PtS₂Se₂Ti (P3m1); r2SCAN+D3(BJ); formation energy: -0.9 eV per atom
CuHfInPd (Imm2); r2SCAN+SOC; density of states within about 0.4 eV of the Fermi level: 0.377 states/eV per atom
Hf₂In₆LaZn₃ (C2/m); PET-MAD-S 1.6 (machine-learned potential); shear modulus (Hill average): 38.28 GPa; Young's modulus (Hill average): 97.70 GPa; highest zone-centre vibration of the computed cell: 201.2 cm⁻¹; energy of mixing from HfZnIn2 and LaZnIn2 in the P4/mmm structure: 11.79 meV/atom; Poisson's ratio (Hill average): 0.276; longitudinal speed of sound in a polycrystal: 3.717 km/s
ordered In₀.₅Ga₀.₁₂₅Al₀.₃₇₅As (I-4m2); PBEsol; theoretical band gap: 0.4 eV
NiPdV₄ (Cmmm), +3% isotropic strain within the (001) plane; HSE06; density of states within about 0.2 eV of the Fermi level: 0.710 states/eV per atom; energy relative to the unstrained cell: 16.67 meV/atom; mean in-plane stress, positive in tension: 6.569 GPa
Ba₄In₃Sb₄Tl (Cm); PBEsol; formation energy: -0.7 eV per atom
C₃Si₂Sn₃ (Fmm2); LDA (remark: doubtful: it includes the strain energy of another functional's geometry); formation energy: 0.7 eV per atom
MgSe₃Zn₂ (Pmn2₁); r2SCAN (remark: without LO-TO splitting); highest zone-center phonon frequency: 311 cm⁻¹
BCuHg₂S₄ (I-4); HSE06; formation energy: -0.3 eV per atom
AuCu₃Pd₂ (P4/mmm); HISS; volume: 14 Å³ per atom
AgPtTa₆ (Pm-3); PET-OMAD-S (machine-learned potential); lowest optical phonon at the zone centre (negative if imaginary): 88.25 cm⁻¹
TiPtSSe3 (P3m1); PBEsol; density of states within about 0.2 eV of the Fermi level: 0.240 states/eV per atom